First-principles data

| Crystal | Symmetry | System | Method | Remark | Pair binding energy ((C_O–Si_Hf)[+6] formed from C_O[+6] + Si_Hf[0], positive if bound) [eV] |
|---|---|---|---|---|---|
| monoclinic hafnium dioxide | P2_1/c, no. 14 | Si atom occupying a Hf lattice site paired with a C atom occupying an O lattice site (Si_Hf–C_O) | PBE0 | C_O–Si_Hf(+6) has rearranged away from the named sites; C_O–Si_Hf(+6) may not be converged; the host may rearrange around C_O(+6); C_O(+6) may not be converged | 2.62 |